Simulation summary

r2SCAN+rVV10 gives Mg(N3)2·6H2O (space group Fmmm) a mean Bader charge (Mg) of 1.79 e, a mean Bader charge (O) of -1.29 e, a mean Bader charge (N) of -0.26 e and a mean Bader charge (H) of 0.63 e.